DFT results

## orthorhombic SrZn2O3 (strontium zinc oxide) (space group No. 71)
first-order quasi-harmonic phonons in HSE06 (with r2SCAN's k-mesh correction) results
share of the positive part of the expansion at 300 K that modes with a negative Grüneisen parameter cancel, by HSE06: 0.00 %
thermal expansion along a at 300 K by HSE06: 17.7 10⁻⁶/K
thermal expansion along b at 300 K by HSE06: 31.3 10⁻⁶/K
thermal expansion along c at 300 K by HSE06: -4.3 10⁻⁶/K
lowest thermal expansion in any direction at 300 K by HSE06: -4.3 10⁻⁶/K
highest thermal expansion in any direction at 300 K by HSE06: 31.3 10⁻⁶/K

## hexagonal Ca-Ga compound CaGa2 (space group No. 194)
first-order quasi-harmonic phonons in HSE06 (with r2SCAN's k-mesh correction) results
share of the positive part of the expansion at 300 K that modes with a negative Grüneisen parameter cancel, by HSE06: 0.00 %

## tetragonal ZnInAlTe4 (zinc indium aluminum telluride) (space group No. 82)
first-order quasi-harmonic phonons in HSE06 (with r2SCAN's k-mesh correction) results
share of the positive part of the expansion at 300 K that modes with a negative Grüneisen parameter cancel, by HSE06: 2 %